First-principles data

ordered In0.5Ga0.5As0.5Sb0.5 in Pmm2, (1 0 0) face, 15.3 Å thick
functional: DFT-PBE
surface energy per unit area: 0.4 J/m^2

KIn3 in Fm-3m, (110) surface, 10.7 Å film
functional: DFT-PBEsol
surface energy per unit area: 0.2 J/m^2

AlBN2 in P3m1, (11-20) face, 5.7 Å thick
functional: PBEsol+D3(BJ)
remark: doubtful: it includes the strain energy of another functional's geometry
surface energy per unit area: 1.2 J/m^2

fcc La in Fm-3m, (001) surface, 15.4 Å film
functional: DFT (r2SCAN)
surface energy per unit area: 0.7 J/m^2